DFT results

r2SCAN molecular dynamics gives the recoil ejection of NH2 from the surface of (0001) surface of β-Si3N4 bearing 6.0 NH2 and 6.0 NH per nm² (single trajectory, recoil energy 5.573 eV, whole NH2 group kicked along the outward surface normal, 1 N–Si bond to the surface, group's N atom 0.86 Å below the topmost atom, 1.50 nm² cell, 0 K) a max atomic displacement (slab atoms, at the time of NH2 escape) of 0.29 Å. r2SCAN molecular dynamics gives the recoil ejection of SiH from the surface of clean Si(100)-p(2×2) buckled-dimer surface after addition of 3.4 H atoms per nm² (COM kick to SiH along the outward normal, E_recoil = 9.649 eV, 3 Si-Si bonds to slab, group's Si at depth 1.39 Å from topmost atom, A_cell = 1.18 nm², T = 0 K, one run) a max atomic displacement (slab atoms, at the time of SiH escape) of 1.45 Å.